DFT results

compound; system; method; remark; result
bare (0001) face of beta-Si₃N₄; "surface Si atom (bonded to 3 N, and to Cl of the adsorbate; 0.3 Å below the adsorbate-free surface's top heavy atom; Si-N 1.60 to 1.77 Å, Si-adsorbate Cl 2.19 Å) beside intact adsorbed Si2Cl6, surface coverage 0.67 nm⁻²"; r2SCAN ΔSCF on r2SCAN+rVV10 geometries; "its lab check passed, but had no case like this; the surface is metastable, as it has a lower form; partly dissociated, with a bond stretched by over 18%; at best metastable, as a reacted form is lower"; "Si 2p3/2 core-level binding energy (CLBE, from the surface's pre-adsorption vacuum level, aligned to one measured peak) 106.91 eV; ΔE_B(Si 2p3/2) relative to the substrate line 0.10 eV; initial-state contribution to the substrate-referenced silicon 2p3/2 binding-energy shift 0.15 eV; Si 2p3/2 final-state shift vs. the substrate line -0.05 eV"
Mo(110) with one threefold-site O atom per two top-layer Mo atoms (2×1 periodicity); Cl atom (bonded to Hf, and to 2 Mo of the surface) of intact adsorbed HfCp2Cl2, surface coverage 0.89 nm⁻²; RPBE ΔSCF on r2SCAN+rVV10 geometries; its lab check passed, but had no case like this; Cl 2p3/2 BE (vs. E_F, one-point calibration to experiment) 198.97 eV
amorphous 1:1:2 indium-gallium-zinc oxide; "hydroxyl's O at interstitial H (charge -1; with two electrons trapped on metals)"; LAK ΔSCF on r2SCAN geometries; "a learned potential made the glass; without the cell's charged background, about 0.2 eV higher per unit of positive charge; most sites may ionize in a larger cell; some sites aren't minima in HSE06; most sites include a lasting rearrangement of the glass; most sites are probably less stable than at charge +1"; "site-averaged O 1s CLS (33 sites, site BE minus mean O BE in the defect-free film) 1.15 eV; lowest O 1s core-level shift among 33 sites, relative to the mean O 1s binding energy of the defect-free film 0.24 eV; ΔBE(O 1s) relative to the O mean in the defect-free film (max of 33 sites) 2.00 eV; average O 1s binding energy of the 3 sites bonded to 1 Ga and 1 Zn minus the average for O in the defect-free film 1.01 eV; average O 1s binding energy of the 3 sites bonded to 2 In and 1 Ga minus the average for O in the defect-free film 1.30 eV"
ZnO (zinc monoxide); Cu_Zn–V_O complex, total spin moment of 1 μB in the 0 charge state and 0 μB in the -1 charge state; DFT-HSE06; "one charge is never the lowest (negative U); the carrier changes its orbital on the way; such barriers missed their lab check, and real ones can be far lower"; "classical barrier for electron capture at charge state 0 (configuration-coordinate diagram) 0.03 eV; Marcus activation energy for electron capture by the defect in charge state 0 0.02 eV; E_b (Marcus), hole capture, q = -1 0.17 eV"
the reaction SiCl2* → SiCl* + Cl* on Ni/Si-terminated NiSi(111) precovered with 3.5 Cl per nm²; 1.16 nm² cell; harmonic transition-state theory on rev-vdW-DF2; "this method missed its lab check on clean surfaces' barriers; the saddle has no imaginary mode on a rigid slab; the surface itself rearranges"; "log10 of the forward rate coefficient in s⁻¹ at 200 °C 9.6; log10 of the forward rate coefficient in s⁻¹ at 300 °C 10.1; log10 of the forward rate coefficient in s⁻¹ at 400 °C 10.4; 300 °C reverse rate constant per site at unit coverages, log10(k/s⁻¹) 5.0"
reaction CH₂C(O)O* + O* → CHC(O)O* + OH* on the Ir(100) surface; -; RPBE//rev-vdW-DF2; -; E_act vs. separately adsorbed reactants 1.26 eV
W(110) with 14.2 nm⁻² of F added to the clean surface; one impact of a neutral 15 eV Ar atom, perpendicular incidence, path missing F (1.6 Å above the top) by 1.68 Å and F (1.3 Å above the top) by 1.37 Å, slab temperature 0 K, depth origin at the host's highest atom, increasing downward; r2SCAN molecular dynamics; one trajectory, not a mean; "projectile's kinetic energy 71.4 fs into the simulation 2.51 eV; projectile's kinetic energy 87 fs into the simulation 4.06 eV; projectile's kinetic energy 101.1 fs into the simulation 4.76 eV; projectile's kinetic energy 114.6 fs into the simulation 4.91 eV; projectile's kinetic energy 127.9 fs into the simulation 4.91 eV"
polar o-Hf₀.₇₅Zr₀.₂₅O₂ with 6.25% of the cations replaced by Sr and 3.12% of the O sites left vacant as compensation; 0 GPa, one Hf₂₃Zr₇Sr₂O₆₂ quasirandom supercell, spatially uniform +P to −P switching, cross-plane oxygen motion through Pbcm; r2SCAN+rVV10; not checked against measurements; "barrier height for polarization switching 135.1 meV per formula unit; relative energy of the reversed state (initial state = 0, dopants not redistributed) -3.5 meV per formula unit; half of the polarisation reversal 2P_s along the c-axis 62.4 μC cm⁻²"
Si(100)-(2×1) surface with every surface dimer terminated by one F per atom; "etch step (*Si)SiF3 + Cl(g) → *Si• + SiClF3(g) (Cl• breaking the last Si-Si back bond; once the site has reacted with 2 F2), surface area of 1.18 nm² per cell"; HSE06-D3(BJ)//r2SCAN+rVV10; "this method missed its lab check on barriers; a barrierless path may exist; its electronic state is in doubt; semilocal DFT tends to lower or remove radicals' barriers"; "intrinsic activation energy (relative to the adsorbed reactant) 0.39 eV; barrier for the reverse step, starting from the adsorbed products 3.06 eV; E_a,overall (largest rise from any state to a later one, incl. desorption) 0.44 eV"
Ge on Ga's site with added H near the interface of Al2O3 on GaN(0001); distance from interface 1 3.5 Å, within GaN, (0001) Ga-face in contact with Al₂O₃; DFT-r2SCAN; "one site in one model; a metastable level in HSE06; the same calculation in HSE06 missed its lab check"; (+1/0) charge transition level above the VBM of GaN 1.04 eV
carbon interfacial diffusion at the coincidence-lattice interface of Mo(110) against Ta-terminated WC-type TaN(0001); 15:14 coincidence cell, rotation angle 0.4°, TaN strained by 1.4% and -0.7%; DFT-r2SCAN; "this method missed its lab check; an idealized interface"; segregation energy referenced to the solute's lowest-energy site in bulk Mo (negative values favor segregation) -2.22 eV
manganese replacing nickel at a Σ5 (210)[001] symmetrical tilt boundary in CsCl-structured NiAl; solute coverage of 1.36 nm⁻²; PBEsol + Landauer transport; "the same calculation in r2SCAN missed its lab check on pure metals' clean boundaries; what a magnetic solute adds depends strongly on the functional; may not be converged"; "spin-up resistance-area product 1.56 fΩ m²; AR_↓ 2.18 fΩ m²"